Computed values

PBEsol run on BiSbSe3, isolated sheet, +4.8% biaxial strain in its plane finished: valence band maximum below the vacuum level = 5.72 eV
LDA run on tetragonal Al5GaN6 (space group P4/mmm) (remark: doubtful) finished: hole effective mass (harmonic mean over directions) = 0.605 m0
r2SCAN+rVV10 run on monoclinic RuFe3N (space group C2) finished: magnetic moment = 1.59 μB per atom
MACE-MPA-0 (machine-learned potential) run on hexagonal In2AlN3 (space group P63mc) (remark: without LO-TO splitting) finished: top zone-centre optical mode = 719 1/cm
PBE0+D3(BJ) run on trigonal Mg6S4SeTe (space group P3m1) finished: calculated Eg (direct) = 2.770 eV
PBE run on In5BN6 (space group Pmm2) finished: crystal density = 6.535 g cm⁻³, mean NN distance = 1.976 Å, lattice parameter a = 3.438 Å, b = 10.31 Å, cell length c = 4.796 Å, average distance from the B site to its 4 nearest neighbors = 1.758 Å
MACE-MPA-0 (machine-learned potential) run on hexagonal W2CGe (space group P63/mmc) finished: atomic volume = 13.0 A^3/atom
PBEsol run on tetragonal YGaAl2N4 (space group P-42m), +5.4% shear strain between [110] and [001] finished: hole effective mass (harmonic mean over directions) = 1.832 m0, E(ε) − E(0) = 8.421 meV per atom, shearing stress = 4.056 GPa
MACE-MPA-0+D3(BJ) (machine-learned potential) run on KF (space group Fm-3m) finished: bulk modulus = 31 GPa; vs measured: bulk modulus 30.5 GPa (rocksalt, 293 K)
PBEsol run on Ti3S4Se2, sheet finished: D(E) averaged from about 0.2 eV below to about 0.2 eV above EF = 0.224 states/eV per atom
r²SCAN run on Pb6S5Se (space group P-3m1) (remark: doubtful: it includes the strain energy of another functional's geometry) finished: enthalpy of formation = -0.68 eV atom⁻¹
PBEsol run on hexagonal Rb3Sb (space group P63/mmc), -4.5% uniaxial strain along [1-100] (remark: doubtful: the gap is so narrow that the bands may be crossed or inverted) finished: calculated bandgap = 0.06 eV; vs measured: Rb3Sb (cubic, Li3Bi type, Fm-3m): band gap 1.0 eV (p-type)